Simulation summary

amorphous InGaZnO4, In atom (bonded to 5 O; to 6 O without the defect; 2.33 Å from the defect) at an O vacancy holding one H (charge +1; as H on metal; the missing O was bonded to 1 In, 1 Ga and 2 Zn; nearest metals Ga at 1.9 Å, In at 2.3 Å, Zn at 2.6 Å, Zn at 3.1 Å and In at 3.6 Å)
functional: LAK on r2SCAN geometries
remark: such values missed their lab check, which had only other elements; a learned potential made the glass; includes a lasting rearrangement of the glass
quadrupole coupling C_Q of ¹¹⁵In: -255 MHz

O vacancy in the vicinity of the a-InGa3Zn2O8/a-Al2O3 interface, 4-coordinated site (all Al) in a-Al2O3, 4.2 Å away from interface 1, E_F at the top of the a-InGa3Zn2O8 valence band, μ set by molecular O2
functional: HSE06
remark: one site in one model; a lower structure may be missing; not checked against measurements
formation energy (charge +2): -1.04 eV

amorphous SiO2 with 4.1 OH per nm², reaction O-H* + HfCp2Me2 → O-Hf(C5H5)2Me* + CH4 (HfCp2Me2 = bis(cyclopentadienyl)dimethylhafnium) at a full inhibitor layer of (dimethylamino)trimethylsilane (bound by SiMe3(NMe2) + H* → SiC3H9* + C2H7N; 2.8 per nm²), 1.45 nm² cell, gas at 10 Pa
functional: transition-state theory on rev-vdW-DF2//r2SCAN+rVV10
remark: not checked against measurements; an upper limit; from a constrained structure, not a true saddle; one patch of a glass that a learned potential made; the slab has a lower form; the true top may be higher; with estimated vibrations
Arrhenius activation energy of the reaction from the adsorbed state (250 °C): 2.68 eV
log10 of the rate constant of the reaction from the adsorbed state in s⁻¹ (250 °C): -13.8
log10 of the reaction probability per collision (250 °C): -27.9

gaseous TaH2F, name: fluorodihydridotantalum
functional: PBE0-D3(BJ)//ωB97X-D3(BJ)
remark: the singlet is spin-contaminated, so the true gap is probably about twice this
electronic energy of the singlet relative to the triplet: 0.26 eV

antipolar orthorhombic (Pbca) HfO2 with Sc on 12.5% of the cation sites and Ta on 12.5% of the cation sites, stress-free, one quasi-random Hf24Sc4Ta4O64 cell
functional: HSE06 on r2SCAN+rVV10 geometries
remark: not checked against measurements
energy relative to the polar Pca21 phase: -12.0 meV per formula unit

freestanding Ga2O3 membrane with (010) faces and 10 cation layers, taken from the β polymorph (C2/m), 3 O replaced with 3 NH per face per 69 Å² surface unit cell, indices based on a 12.2 × 3.0 × 5.8 Å unit cell
functional: r2SCAN+rVV10
remark: not checked against measurements
surface stress along the cell's 5.81 Å edge (positive if tensile): -0.44 N/m
surface stress perpendicular to the cell's 5.81 Å edge (positive if tensile): 2.80 N/m
magnitude of the shear surface stress along the cell's 5.81 Å edge: 1.45 N/m

Ru (hcp) bicrystal with a (22-41) symmetric tilt boundary, rotation axis [1-100]
functional: GGA-PBEsol
remark: not checked against measurements
work of separation: 5.76 J/m²

bare RuAl(110), O atom (bonded to C; one of 3 alike) of intact adsorbed dicobalt hexacarbonyl tert-butylacetylene, coverage 1.00 per nm²
functional: RPBE ΔSCF on r2SCAN+rVV10 geometries
remark: its lab check passed, but had no case like this; at best metastable, as a reacted form is lower
core-level O 1s binding energy (from the Fermi level, calibrated to one measured line): 532.78 eV